First-principles data

Within ωB97M-V//r2SCAN+rVV10, CF2 on α-cristobalite SiO2(101) with 2.4 trimethylsiloxy and 2.4 OH groups per nm² (not dissociated, surface concentration 0.61E14 cm-2) (remark: not checked against measurements; one of several forms of this termination; at best metastable, as a reacted form is lower in r2SCAN+rVV10) is found to have an adsorbate binding energy Eb (more negative = stronger binding) of -0.38 eV.

Within RPBE//rev-vdW-DF2, SiHCl3 adsorbed on Mo(321) (remark: the same calculation in rev-vdW-DF2 missed its lab check; some starts fell apart, so it may be short-lived) is found to have an adsorption energy ΔE_ads (exothermic negative) of 0.07 eV and a formation energy referenced to gas-phase HCl, SiH4 and H2 of -2.07 eV.

adsorbed TaCl5 on Si(111):CH3 with every surface Si site bearing one CH3 (not dissociated, surface concentration 0.87E14 cm-2) was studied in RPBE-D3//r2SCAN+rVV10 (remark: not checked against measurements; the gap nearly closes, so it's sensitive to the cell and method), where its adsorbate binding energy Eb (more negative = stronger binding) equals -0.39 eV.

HNEt2 adsorbed on bare α-Al2O3(0001) (not dissociated, surface concentration 0.73E14 cm-2) was studied in rev-vdW-DF2//r2SCAN+rVV10, where its adsorbate binding energy Eb (more negative = stronger binding) equals -2.10 eV.

H2 on Ru(0001) precovered with 1.3 ethylbenzene molecules per nm² (1.59 nm² cell, PhEt: ethylbenzene) was studied in r2SCAN+rVV10//rev-vdW-DF2 (remark: the same calculation in rev-vdW-DF2 missed its lab check on clean surfaces), where its adsorption energy ΔE_ads (exothermic negative) equals -0.66 eV.

Si2Cl6 adsorbed on fluorinated monoclinic HfO2(001), with 7.6 bridging F per nm² (coverage 0.95 per nm², intact) was studied in r2SCAN+rVV10 (remark: not checked against measurements; partly dissociated, with a bond stretched by over 18%; one of several forms of this termination; the surface is metastable, as it has a lower form), where its adsorbate binding energy Eb (more negative = stronger binding) equals -2.06 eV.

Within rev-vdW-DF2//r2SCAN+rVV10, SiI4 adsorbed on bare anatase TiO2(101) (coverage 0.86 per nm², intact) (remark: not checked against measurements; at best metastable, as a reacted form is lower in r2SCAN+rVV10) is found to have an adsorbate binding energy Eb (more negative = stronger binding) of -0.85 eV.